With r2SCAN, we obtain for Al2 B1 In2 Sb5 (No. 44) a density of 5.174 g/cm³, a mean distance to the nearest neighbour of 2.560 Å, a lattice constant a of 4.324 Å, a lattice constant b of 21.61 Å, a lattice constant c of 6.205 Å and a mean distance from the B site to its 4 nearest neighbours of 2.391 Å.

Calculations on La1 Mg2 Zn2 (No. 139) with TM yield a calculated band gap of 0.00 eV.

Calculations on Mg1 Pb1 Se2 (No. 164) with vdW-DF-cx yield a hole mass (harmonic mean over directions) of 0.272 m_e.

Calculations on Al1 Ga2 Sb3 (No. 8) with r2SCANh+SOC yield a calculated band gap of 0.85 eV.

Calculations on Co1 Mo2 Rh1 (No. 47) with PBEsol (remark: without LO-TO splitting) yield a top optical phonon of 243 cm-1.

With r2SCAN+SOC, we obtain for Co2HfSi2 (I4/mmm) (+3% biaxial strain in the (100) plane) a calculated band gap of 0.00 eV.

With r2SCAN, we obtain for ZnCdI4 (P2221) a volume of 41.3 Å³/atom.

With B1WC, we obtain for ordered GaAs₀.₅Sb₀.₅ (No. 115) (biaxial ε∥ = +1.5%, (001) plane) a calculated smallest direct gap of 0.587 eV. In the lab, unstrained GaAs0.5Sb0.5 (alloy, F-43m) shows a band gap of 0.81 eV.

Calculations on ordered Hf₀.₇₅Ti₀.₂₅Se₂ (No. 12) with PBEsol yield a bulk modulus of 60 GPa.

With rMS-RPBEl, we obtain for Ag1 In1 Ni1 Pd1 (No. 47) an energy of formation of -0.17 eV/atom.

Calculations on Ir1 Rh1 W2 (No. 139) with HSE06 yield a calculated band gap of 0.00 eV.

Calculations on Ag2 Ge1 Se1 Te2 (No. 36) with HSE06 yield a mean electron mass of 0.09 m_e.